Computed values

| formula | space group | system | functional | mean electron effective mass [electron masses] |
|---|---|---|---|---|
| Sb2S3 (antimony(III) sulfide) | R-3c | at 1.5 GPa | DFT-r2SCAN | 0.27 |